First-principles data

We ran r2SCAN+U+rVV10 on rubidium lithium manganese chloride (Rb$_{2}$LiMnCl$_{5}$) in Cmc2$_{1}$ and found that its net moment is 0.00 μB per atom.